Within PBEsol, InAuPdSn (P3m1) is found to have an electronic density of states near the Fermi level (within about 0.2 eV) of 0.492 states/eV per atom, a Fermi-surface average of v_F of 8.113 10⁵ m/s, a direction-averaged Drude plasma frequency of 7.139 eV, a Drude ħω_p (ab-plane component) of 7.781 eV, an intraband plasma energy for polarisation parallel to the c axis of 5.640 eV and a ⟨ρλ⟩ (orientational average) of 9.449 10⁻¹⁶ Ω m².